DFT results

BEEF-vdW run on FeB-type TiSi (No. 62) finished: density of states within about 0.2 eV of the Fermi level = 0.314 states/eV per atom
DFT (PBEsol) run on CsCu3S2 (No. 164) finished: static dielectric constant = 7.3
hybrid DFT (HSE06) run on TaMo4W (No. 38) finished: density of states within about 0.4 eV of the Fermi level = 0.393 states/eV per atom, highest zone-centre vibration of the computed cell = 260.8 cm⁻¹, energy of mixing from Ta5W and Mo5W in the Cmmm structure = -97.47 meV/atom
DFT-LDA run on ScTiV2P2 (No. 107), fixed ScZrV2P2 cell finished: density of states within about 0.2 eV of the Fermi level = 0.437 states/eV per atom
DFT (PBEsol) run on CaAl2Sb2 (No. 166) finished: density of states within about 0.2 eV of the Fermi level = 0.061 states/eV per atom, shear modulus (Hill average) = 26.55 GPa, Young's modulus (Hill average) = 67.30 GPa, elastic constant C11 = 93.61 GPa, elastic constant C12 = 29.41 GPa, elastic constant C13 = 30.66 GPa
DFT (PBEsol) run on NbW2Mo5 (No. 139) finished: density of states within about 0.2 eV of the Fermi level = 0.526 states/eV per atom, shear modulus (Hill average) = 116.2 GPa, Young's modulus (Hill average) = 306.3 GPa, elastic constant C11 = 484.3 GPa, elastic constant C12 = 175.8 GPa, elastic constant C13 = 177.9 GPa
PBEsol+D4+SOC run on Na2ThSb2 (No. 164) finished: shear modulus (Hill average) = 20.50 GPa, Young's modulus (Hill average) = 52.47 GPa, elastic constant C11 = 72.05 GPa, elastic constant C12 = 26.33 GPa, elastic constant C13 = 27.58 GPa
hybrid DFT (HSE06) run on TaW3Mo4 (No. 25) finished: formation energy = 0.10 eV per atom
DFT (PBEsol) run on SrLaPt2As2 (P-3m1) (remark: without LO-TO splitting) finished: highest zone-center phonon frequency = 216 cm⁻¹
HSE12s run on V3WSi2 (No. 42), fixed Ta3WSi2 cell finished: density of states within about 0.2 eV of the Fermi level = 0.558 states/eV per atom
hybrid DFT (HSE06) run on Ca3PBr3 (Pm-3m) finished: calculated smallest direct gap = 2.596 eV, hole mass (harmonic mean over directions) = 0.444 m_e, shear modulus (Hill average) = 25.61 GPa, Young's modulus (Hill average) = 62.90 GPa, elastic constant C11 = 88.66 GPa, elastic constant C12 = 13.47 GPa
hybrid DFT (HSE06) run on In4P3As (No. 160) (remark: doubtful: it includes the strain energy of another functional's geometry) finished: formation energy = -0.34 eV per atom
DFT (r2SCAN) run on Hf3Zn2CdGa6 (No. 12) finished: formation energy = -0.36 eV per atom
DD-RSH-CAM run on Cu2ZnSiS2Se2 (C2) finished: calculated smallest direct gap = 2.575 eV
HSEsol run on Rb2AuCl (No. 225), fixed Cs2AuCl cell finished: calculated smallest direct gap = 3.878 eV
DFT (PBEsol) run on Pb4ZnCuO6 (C2/m) (remark: without LO-TO splitting) finished: highest zone-center phonon frequency = 538 cm⁻¹